Task: estimate the r2SCAN result for Zn4CoMnGe3Te9 (Cm).
Answer: volume 28.6 Å³ per atom

Q: What does HSE06 give for orthorhombic CsBiMn4Te3 (cesium bismuth manganese telluride) (Amm2)?
A: The formation energy is -0.71 eV per atom.

Q: What does r2SCAN give for Mn2P (Fm-3m)?
A: The bulk modulus is 69 GPa.

Q: What does r2SCAN give for cubic LiTi3CN3 (Pm-3m)?
A: The density is 4.57 g/cm³, the energy above competing phases is 137 meV/atom, the cohesive energy is 6.08 eV/atom and the states at Fermi level is 0.16 per eV per atom.

Q: What does HSE06+TS (on r2SCAN+rVV10's structures) give for triclinic MgSn18S41 (magnesium tin sulfide) (P1) (scheme: MBD-FI, parts: layers)?
A: The exfoliation energy in HSE06+TS is 9.8 meV/Å².

Q: What does r2SCAN+rVV10 give for monoclinic Cs10Rb2TiPb5Sn3S4 (P21/m)?
A: The density is 4.70 g/cm³, the energy above competing phases is 33 meV/atom and the cohesive energy is 2.91 eV/atom.

Task: estimate the r2SCAN result for the (1-10) surface of Mg2TiNbO5N (P1).
Answer: surface energy 1.42 J/m²

Task: estimate the r2SCAN+D4 result for cubic intermetallic LiCdBi (F-43m).
Answer: formation energy -0.33 eV per atom

Task: estimate the r2SCAN result for rhombohedral ordered K0.5Li1.5TiF6 (R-3).
Answer: volume 28.1 Å³ per atom

Q: What does r2SCAN+rVV10 give for InAlSnO4 (C2/m)?
A: The computed band gap is 1.23 eV.

Task: estimate the HSE06 result for SrCdSb2O7 (Imma).
Answer: volume 12.9 Å³ per atom

Q: What does r2SCAN give for trigonal TaMo2N3 (tantalum molybdenum nitride) (P3m1)?
A: The density is 11.13 g/cm³, the cohesive energy is 6.37 eV/atom and the states at Fermi level is 0.277 per eV per atom.